Computed values

Sr2HfFeO6 (space group Fm-3m), spins ferromagnetic; PBE (remark: doubtful); DOS near E_F (about ±0.4 eV): 0.297 states/eV per atom; DOS spin polarization near E_F: -98.02 %
α-titanium aluminium carbide 312, (0001) biaxial strain, ε = -0.75%; PBEsol; DOS near E_F (about ±0.4 eV): 0.328 states/eV per atom; strain energy: 1.897 meV atom⁻¹; ⟨σ_∥⟩ (tension positive): -3.217 GPa
ReTi2WS8 (space group P-6m2, #187); PBE (remark: doubtful: the average over energy may be far from the value at the Fermi level itself, and can even change the other way); DOS near E_F (about ±0.4 eV): 0.366 states/eV per atom; DOS spin polarization near E_F: 10.86 %
Nb5Mn5Si6 (space group P31m), at 6 GPa; PBE; DOS near E_F (about ±0.4 eV): 0.793 states/eV per atom; DOS spin polarization near E_F: -5.60 %; maximum atom-resolved spin moment: 2.418 μB
Re3O4 (space group R-3m, #166), at 9 GPa; PBEsol; DOS near E_F (about ±0.4 eV): 0.438 states/eV per atom
WMo3SeTe7 (space group Pm), +0.5% uniaxial strain along [100]; PBE+D3(BJ); DOS near E_F (about ±0.4 eV): 0.351 states/eV per atom; strain energy: 0.239 meV atom⁻¹; stress along the uniaxial loading direction (positive for tension): 0.633 GPa
WMoN2 (space group P-6m2), P-6m2 order with 62% unlike pairs; LAK; DOS near E_F (about ±0.4 eV): 0.535 states/eV per atom
AlMg10As (space group Amm2, #38); PBE; DOS near E_F (about ±0.4 eV): 0.382 states/eV per atom
Al2FeLa3O9 (space group Cmmm, #65), (001) biaxial strain, ε = +3%; PBEsol; DOS near E_F (about ±0.4 eV): 0.169 states/eV per atom; DOS spin polarization near E_F: -47.44 %; maximum atom-resolved spin moment: 3.206 μB; ⟨σ_∥⟩ (tension positive): 7.081 GPa
Mo5Ti3N8 (space group Pmm2, #25), +3% [001] uniaxial strain; PBE; DOS near E_F (about ±0.4 eV): 0.347 states/eV per atom; strain energy: 12.66 meV atom⁻¹; stress along the uniaxial loading direction (positive for tension): 13.56 GPa
tantalum(IV) sulfide (space group Pa-3, #205); PBE+D3(BJ); DOS near E_F (about ±0.4 eV): 0.840 states/eV per atom; energy relative to the 2H phase: 424.9 meV atom⁻¹
Pb9Sn4Si3 (space group P3m1, #156); r2SCAN; DOS near E_F (about ±0.4 eV): 0.226 states/eV per atom